## 3R-MoSSe
PBE+D3(BJ) results
average volume per atom: 18.3 A^3/atom

## hexagonal LaRh3Si2 (space group P6/mmm, No. 191)
r2SCAN results
average volume per atom: 16.6 A^3/atom